First-principles data

a free-standing (101) film of 8 cation layers cut from polar orthorhombic (Pca21) HfO2, polar axis c, with 1 × (O added as a peroxide) on each face per 36 Å² cell by one-shot HSE06 on r2SCAN+rVV10 orbitals and geometries (remark: not checked against measurements; the bare film is only metastable; it may have no barrier to the lower form; only metastable) => ΔIP vs. bare film (bulk VBM reference, mean of both surfaces) 0.84 eV
a free-standing (110) film of 4 cation layers cut from rutile (P42/mnm) GeO2, 2×1 cell, with 2 NH3 taken up on each face per 36 Å² cell by one-shot HSE06 on r2SCAN+rVV10 orbitals and geometries (remark: not checked against measurements; sensitive to the arrangement of H) => ΔIP vs. bare film (bulk VBM reference, mean of both surfaces) -2.66 eV